First-principles data

HSE06 with spin–orbit coupling gives conduction-band electrons in NASICON-type CaZr4(PO4)6 (remark: The electrons are so heavy that they may hop rather than move in bands, which the calculation assumes) a Seebeck coefficient at 900 K (doping 1e+18 per cm³) of -787 μV/K, a Seebeck coefficient at 900 K (doping 1e+19 per cm³) of -588 μV/K, a Seebeck coefficient at 900 K (doping 1e+20 per cm³) of -390 μV/K and a Seebeck coefficient at 900 K (doping 1e+21 per cm³) of -188 μV/K.

r2SCAN meta-GGA predicts that LaCo2Ge2 (space group I4/mmm) has a mean phonon frequency (La) of 107 cm-1, a mean phonon frequency (Co) of 190 cm-1 and a mean phonon frequency (Ge) of 179 cm-1.